LC-ωPBE-D3(BJ)/SMD//B3LYP-D4 run on Si(SiH3)F2-SiH3 + HO2⁻ reaction in water (Si–Si bond oxidation, silicon cluster model), 1 further explicit water, etchant at 1 mol/L, an alternative to the lowest path found, multistep oxidation (remark: this method missed its lab check; rough, as a constrained structure stands in for a saddle; with so few waters the barrier may be far off) finished: ΔG‡(25 °C, largest rise from reactants or any earlier minimum) = 41.2 kJ mol⁻¹
RPBE//rev-vdW-DF2 run on the reaction CH3CH2OH* → CH3CHOH* + H* on Ir(111) precovered with 7.8 Cl per nm², 1.03 nm² cell (remark: not checked against measurements; the layer rearranges into a higher form than its reference, and a lower one may exist; the search may have missed a lower arrangement of the layer) finished: reaction energy for separately adsorbed reactants and products = 1.25 eV
TASK run on an O vacancy with added 2 H near the interface of amorphous HfO2 on amorphous SiO2, 1.2 Å into the amorphous HfO2 from interface 1 (remark: one site in one model; a metastable level in HSE06; a nearby site is lower; a lower state of another sort isn't counted; the same calculation in HSE06 missed its lab check) finished: (+2/+1) charge transition level above the a-HfO2 VBM = 3.81 eV, (+1/0) charge transition level above the a-HfO2 VBM = 1.80 eV
DD-PBE0 on HSE06 geometries run on α-Al2O3 (space group R-3c), Be on Al's site, charge 0, spin 1/2, about C1 symmetry, nucleus: Al with 6 O at 1.86 to 2.00 Å, 2.0 Å from the atom with the most spin (remark: the isotropic part lacks core polarization) finished: ²⁷Al isotropic hyperfine coupling constant = -11.5 MHz, ²⁷Al anisotropic hyperfine constant b (A∥ = a + 2b) = 1.00 MHz
r2SCAN+rVV10//rev-vdW-DF2 run on SiH3N(CH3)2(ad) → SiH2N(CH3)2(ad) + H(ad) on RuSi(110) (CsCl prototype, Ru/Si-terminated) with TMM precoverage 2.1 nm⁻², 0.97 nm² cell, tmm: trimethylenemethane (remark: the same calculation in rev-vdW-DF2 missed its lab check on clean surfaces' barriers) finished: TS energy vs. gas-phase reactant = -1.62 eV, transition-state energy relative to that on the clean surface, both referenced to the gas phase = 0.54 eV
rev-vdW-DF2 run on Q³ α-cristobalite SiO2(101) surface (4.9 SiOH nm⁻²), band of the Si-O stretch of OH bonded to Ga and Si (mixed with the Si-O stretch of OH bonded to Hf and Si; one mode per cell) at the reacting site after the step Ga-O-H* + HfCl4 → Ga-O-HfCl3* + HCl (earlier: GaMe3 binds at O-H and loses Me as CH4, then H2O replaces the grafted group's Me with OH, releasing CH4 (twice)), cell area 1.6 nm² (remark: not checked against measurements; the product may have lower forms) finished: surface-normal component of the infrared intensity per cell = 13 km/mol
RPBE//r2SCAN+rVV10 run on GaN(10-10) carrying 4.1 × 10¹⁴ HF cm⁻² on a termination of one OH per top Ga and one H per top N, removal of one surface atom as NH3(g), 0.99 nm² surface cell (remark: not checked against measurements; a rebuilt layer, which a real surface needn't reach; an upper bound) finished: energy cost of removal at the easiest site found, with any ligands abstracted from the surface = 0.33 eV
PBEsol ΔSCF on r2SCAN+rVV10 geometries run on bare GaAs(110), C atom (bonded to O and Co; one of 2 alike) of intact adsorbed CoCp(CO)2, coverage 0.74 per nm² (remark: not checked against measurements; less sure, as electrons probably drifted into a level that the hole pulls down) finished: core-level C 1s binding-energy shift (relative to C bonded to O and Co in gaseous CoCp(CO)2) = -0.41 eV
r2SCAN+rVV10//rev-vdW-DF2 run on *SiI3 → *SiI2 + *I on Mo5Si3(110) (Si-terminated) (remark: the same calculation in rev-vdW-DF2 missed its lab check; the barrier may be too low, as DFT didn't follow the whole path; the saddle is mainly another motion than the bond's breaking) finished: activation energy (E_a) relative to the adsorbed reactant state = 0.08 eV
PBEsol on HSE06 geometries run on beta-gallia, substitutional fluorine impurity at the oxygen site paired with a substitutional lithium impurity at the gallium site, charge +1, spin 1, on the Ga site with 4 O at a mean 1.84 Å and the O site with 3 Ga at a mean 1.91 Å, about Cs symmetry, nucleus: Ga with 6 O at 1.93 to 2.07 Å, 2.01 Å from the atom with the most spin, mean of 2 alike (remark: the sign means little, as η is near 1) finished: ⁶⁹Ga nuclear quadrupole coupling eQV_zz/h = 10.3 MHz
DFT-PBEsol run on copper (space group Fm-3m, no. 225), atomic phosphorus adsorbed on the (111) surface, unreconstructed stepped (332) surface, 11.7 Å wide terraces, close-packed B steps with triangular microfacets, P adsorbed in fcc hollows at the terrace center every 7.6 Å parallel to the step, each bound to 3 terrace Cu finished: vertical distance above the unrelaxed terrace plane = 1.55 Å, shortest P-Cu interatomic distance = 2.19 Å
HSE06 on r2SCAN geometries run on amorphous InGaO_x (In/Ga = 1/2), O atom (bonded to 3 Ga; 3.04 Å from the defect) at an O vacancy holding one H (charge -1; as H on metal; the missing O was bonded to 1 In and 2 Ga; nearest metals Ga at 1.7 Å, Ga at 1.9 Å, In at 2.2 Å, In at 3.2 Å and Ga at 3.5 Å) (remark: such values missed their lab check; a learned potential made the glass; the structure isn't a minimum in HSE06; metals trap two of the electrons, and in HSE06 such forms are almost never as stable as charge +1) finished: ¹⁷O C_Q = 6.58 MHz
LAK on r2SCAN geometries run on glassy In2O3, O atom (bonded to 4 In at 2.10 to 2.19 Å), pristine, quenched model 7 (remark: such values missed their lab check; a learned potential made the glass) finished: ¹⁷O C_Q = -1.51 MHz
r2SCAN on HSE06 geometries run on monoclinic ZrO2 (space group P21/c), Sn on Zr's site, charge -1, spin 1/2, about C1 symmetry, nucleus: Zr with 7 O at 2.07 to 2.27 Å, 3.52 Å from the atom with the most spin (remark: this charge is never the stable one) finished: ⁹¹Zr nuclear quadrupole coupling constant (NQCC) = -21.0 MHz, site spin magnetisation (Voronoi-cell integration) = 0.017 electrons
PBE0-D3(BJ)//ωB97X-D3(BJ) run on gas-phase dissociation Ga(OH)(Me-amd)2 → Ga(OH)(Me-amd) + Me-amd, Me-amd: N,N'-dimethylacetamidinato (remark: not checked against measurements) finished: bond dissociation energy D_0 = 3.57 eV
r2SCAN+rVV10 run on As2Se3 with an amorphous structure, reaction As-As + HF → As-F + H-As of one molecule with one As-As bond, at one 2.46 Å bond picked as typical, with the attacked As bonded to 2 Se and 1 As, and the leaving As to 2 Se and 1 As at angles of 88° and 105° to the bond, with the molecule beside it, before it reacts (remark: a learned potential made the glass) finished: distance between the attacked and leaving As atoms = 2.48 Å, distance between the attacked As and the F of the molecule = 3.44 Å, distance between the F of the molecule and the transferred H = 0.96 Å, leaving As–transferred H separation = 3.31 Å
PBEsol ΔSCF on r2SCAN+rVV10 geometries run on clean (111) surface of palladium, C atom (in C6H18N3Ti; bonded to 3 H and N; one of 6 alike) of the adsorbed product of the step Ti(NMe2)4 → Ti(NMe2)3* + NMe2*, at a coverage of 0.95/nm² (remark: its lab check passed, but had no case like this; the product may have lower forms) finished: C 1s core-level binding energy (CLBE, Fermi-level reference, aligned to one measured peak) = 285.18 eV
DFT-HSE06 run on Si2N2O (space group Cmc21), Co migration by the interstitial mechanism, path: the lowest for long-range travel along one line, charge 0 (remark: a rival form or path lies close; not checked against measurements) finished: migration volume ΔV_m = ∂E_m/∂P = 1.1 Å3
RPBE//rev-vdW-DF2 run on SiH2Cl adsorbed on the Cl-precovered (8.1 nm⁻²), Si-terminated (112) surface of tetragonal MoSi2, surface cell area 1.24 nm² (remark: the same calculation in rev-vdW-DF2 missed its lab check on clean surfaces; the surface itself rearranges; the layer rearranges into a higher form than its reference, and a lower one may exist; an adsorbed state may be short-lived; the layer has a lower arrangement that the search missed; may include a further rebuilding of the surface) finished: ΔE_ads relative to the clean surface (positive = weaker adsorption) = 1.83 eV
r2SCAN ΔSCF run on amorphous In-Ga-Zn oxide (In:Ga:Zn = 3:1:2), Zn atom (neighbours O at 2.00, 2.06, 2.08, 2.15 and 2.15 Å; nearest metal Zn at 3.04 Å; 2.56 Å from the defect) at interstitial H (charge +1; as a hydroxyl; nearest metals In at 2.4 Å, In at 2.4 Å, Ga at 2.4 Å, Zn at 2.6 Å and Zn at 3.2 Å) (remark: not checked against measurements; a learned potential made the glass; without the cell's charged background, about 0.2 eV higher per unit of positive charge) finished: E_B(Zn 2p) − ⟨E_B(Zn 2p, defect-free film)⟩ = 0.21 eV
HSE06-D3(BJ)//r2SCAN+rVV10 run on Si0.5Ge0.5(100), with OH on each dimer's Si and H on its Ge, on alternate sides of the row, reaction O-H* + WF6 → O-WF5* + HF (first ligand exchange), 1.22 nm² cell (remark: not checked against measurements; one random arrangement of the alloy) finished: energy of adsorption before reaction, with negative values for bound states = -0.56 eV, reaction energy ΔE, separated reactants → separated products = -0.80 eV, reaction energy ΔE, separated reactants → adsorbed products (before desorption) = -1.23 eV, E_des (product) = 0.43 eV
rev-vdW-DF2 run on Al(C2H5)2(acac) adsorbed on Al/Cu-terminated η2-CuAl(001) (axes b < c < a), acac: acetylacetonate finished: shortest interfacial C–Al bond, adsorbate C to surface Al = 2.13 Å, shortest interfacial O–Al bond, adsorbate O to surface Al = 1.87 Å, d_max(Al-C) within the adsorbate = 2.00 Å, longest intra-adsorbate C-C bond length = 1.54 Å, adsorbate Al–O bond length = 1.88 Å, d_max(C-O) within the adsorbate = 1.50 Å
DFT-r2SCAN run on monoclinic hafnium dioxide (space group P2_1/c, no. 14), substitutional lanthanum impurity at the hafnium site paired with a substitutional tungsten impurity at the hafnium site, in the q = +1 charge state finished: net atomic charge from Bader analysis for one O atom 1.3 Å from the center of the defect = -1.20 e, net atomic charge from Bader analysis for one O atom 1.4 Å from the center of the defect = -1.13 e, net atomic charge from Bader analysis for one O atom 2.4 Å from the center of the defect = -1.17 e, net atomic charge from Bader analysis for one O atom 2.6 Å from the center of the defect = -1.32 e, net atomic charge from Bader analysis for one O atom 2.7 Å from the center of the defect = -1.28 e, net atomic charge from Bader analysis for one O atom 2.8 Å from the center of the defect = -1.34 e
DFT-r2SCAN run on GaP (F-43m) with 6.25% of the Ga atoms replaced by Be (1.5×10²¹ cm⁻³), neutral dopants in a periodic supercell, undoped r2SCAN lattice parameters, without SOC (remark: not checked against measurements) finished: folding-corrected band slope dE/dk at the Fermi surface relative to the undoped band's = 0.98, unfolded spectral weight at the Fermi wave vector k_F = 98 %, Be character of the band at the Fermi surface = 1.5 %, fraction of the band on the replaced host atom prior to doping, at the Fermi surface = 1.8 %
PBEsol at r2SCAN's lattice run on A-lanthanum(III) oxide, substitutional yttrium impurity at the lanthanum site paired with interstitial hydrogen, charge -1, Cs symmetry, local vibrational mode: the 3rd highest of 4 finished: harmonic wavenumber for a supercell of 70 lattice sites with single-k-point sampling = 734 1/cm
LC-ωPBE-D3(BJ)/SMD//B3LYP-D4 run on the aqueous cleavage of the Ga-As bond of Ga(OH)2(H2O)-AsH2 (a cluster model of GaAs) by H3PO4, 4 further explicit waters, etchant at 1 mol/L, a path on which the metal first binds the new group (remark: this method missed its lab check; includes the metal's uptake of water; the metal may hold too few waters) finished: ΔG_PC relative to isolated reactants (T = 25 °C) = -22.2 kJ mol⁻¹
r2SCAN-D4/SMD//B3LYP-D4 with no outer waters run on aqueous conversion of [MoO2(C7H4O3)(OH)(H2O)]⁻ (distorted octahedral, singlet, ligand bound by 1 carboxyl O and 1 phenolic O) to [MoO2(C7H4O3)(OH)]⁻ (trigonal bipyramidal, singlet, ligand bound by 1 carboxyl O and 1 phenolic O), balanced by liquid water; ligand, in any protonation state: salicylate (remark: not checked against measurements) finished: standard-state Gibbs free energy change (25 °C) = -0.9 kJ mol⁻¹
r2SCAN+rVV10 run on Co on Ru(0001)-supported pseudomorphic bilayer Ag (one adatom) (remark: a lower site may have been missed; the adatom is metastable, as it's lower once it enters or rearranges the surface; the adatom is partly embedded, or the surface buckles under it; the added element's arrangement is assumed) finished: ΔE_ex (exchange with a surface atom) = -0.723 eV
transition-state theory on r2SCAN+rVV10 run on single Ag atom adsorbed on Al(100) (remark: this method missed its lab check on barriers; the prefactor is assumed, and may be tenfold off) finished: Γ_ex per path for adatom exchange with a surface atom at 25 °C = 12000 s⁻¹, Γ_ex per path for adatom exchange with a surface atom at 100 °C = 580000 s⁻¹, Γ_ex per path for adatom exchange with a surface atom at 250 °C = 4.9e+07 s⁻¹, Γ_ex per path for adatom exchange with a surface atom at 400 °C = 5.7e+08 s⁻¹
LAK on r2SCAN geometries run on amorphous InGaO_x (In/Ga = 3/1), O atom (bonded to 2 In and 1 Ga at 1.85 to 2.25 Å), pristine, quenched model 5 (remark: such values missed their lab check; a learned potential made the glass) finished: ¹⁷O C_Q = 4.61 MHz
DFT-HSE06 run on V_O with NH added near the interface between amorphous Al2O3 and β-Ga2O3(-201), 1.1 Å on the β-Ga2O3 side of interface 1 (remark: one site in one model) finished: total spin magnetisation in charge state 0 = 0.00 Bohr magnetons
LC-ωPBE-D3(BJ)/SMD//B3LYP-D4 run on cleavage of the Si–N bond in the silicon nitride model cluster Si(OH)3-NHSi(OH)3 by aqueous OH⁻ in the presence of N(CH3)4⁺, explicit solvation by 3 extra waters, 1 molar etchant in preassociated form, associative channel (remark: this method missed its lab check) finished: ΔG_PC relative to isolated reactants (T = 25 °C) = -64.2 kJ mol⁻¹